Calculated properties

- MnFeGe4 [I422], +2% biaxial strain in the (100) plane: PBEsol D(E) averaged from about 0.2 eV below to about 0.2 eV above E_F 0.572 states/eV per atom, spin polarization ratio near the Fermi energy -26.82 %, largest on-site spin moment 1.448 μ_B, E_strained − E_unstrained 11.13 meV atom⁻¹, mean in-plane stress σ_∥ (positive = tensile) 6.199 GPa